Ni6ZnAl (No. 123)
functional: r2SCAN
optical absorption per unit volume of a small spherical particle in water between 400 and 700 nm: 17 μm²/μm³
optical absorption per unit volume of a small spherical particle in water between 700 and 1350 nm: 3.4 μm²/μm³

TaZn2Ga (P4/mmm)
functional: r2SCAN
optical absorption per unit volume of a small spherical particle in water between 400 and 700 nm: 11 μm²/μm³
optical absorption per unit volume of a small spherical particle in water between 700 and 1350 nm: 8.2 μm²/μm³

RbTcCl6 (No. 166)
functional: r2SCAN+rVV10
optical absorption per unit volume of a small spherical particle in water between 400 and 700 nm: 12 μm²/μm³
optical absorption per unit volume of a small spherical particle in water between 700 and 1350 nm: 3.5 μm²/μm³

Pd5Pt5Cu2 (No. 12)
functional: r2SCAN
optical absorption per unit volume of a small spherical particle in water between 400 and 700 nm: 14 μm²/μm³
optical absorption per unit volume of a small spherical particle in water between 700 and 1350 nm: 2.4 μm²/μm³

Ni5SnP (No. 123)
functional: r2SCAN
optical absorption per unit volume of a small spherical particle in water between 400 and 700 nm: 21 μm²/μm³
optical absorption per unit volume of a small spherical particle in water between 700 and 1350 nm: 4.5 μm²/μm³

YNi2Sn2 (P4/nmm)
functional: r2SCAN
optical absorption per unit volume of a small spherical particle in water between 400 and 700 nm: 19 μm²/μm³
optical absorption per unit volume of a small spherical particle in water between 700 and 1350 nm: 7.9 μm²/μm³

YRuAl (No. 62)
functional: r2SCAN
optical absorption per unit volume of a small spherical particle in water between 400 and 700 nm: 15 μm²/μm³
optical absorption per unit volume of a small spherical particle in water between 700 and 1350 nm: 3.6 μm²/μm³

4H-Au
functional: r2SCAN
optical absorption per unit volume of a small spherical particle in water between 400 and 700 nm: 31 μm²/μm³
optical absorption per unit volume of a small spherical particle in water between 700 and 1350 nm: 1.0 μm²/μm³

CrB-type NiB
functional: r2SCAN
optical absorption per unit volume of a small spherical particle in water between 400 and 700 nm: 16 μm²/μm³
optical absorption per unit volume of a small spherical particle in water between 700 and 1350 nm: 7.5 μm²/μm³

MgMo4Rh5 (No. 123)
functional: r2SCAN
optical absorption per unit volume of a small spherical particle in water between 400 and 700 nm: 8.2 μm²/μm³
optical absorption per unit volume of a small spherical particle in water between 700 and 1350 nm: 3.0 μm²/μm³

Ca2Pt4AgGa3 (P-4m2)
functional: r2SCAN
optical absorption per unit volume of a small spherical particle in water between 400 and 700 nm: 23 μm²/μm³
optical absorption per unit volume of a small spherical particle in water between 700 and 1350 nm: 4.7 μm²/μm³

LaRuRhP2 (I-4m2)
functional: r2SCAN
optical absorption per unit volume of a small spherical particle in water between 400 and 700 nm: 16 μm²/μm³
optical absorption per unit volume of a small spherical particle in water between 700 and 1350 nm: 7.1 μm²/μm³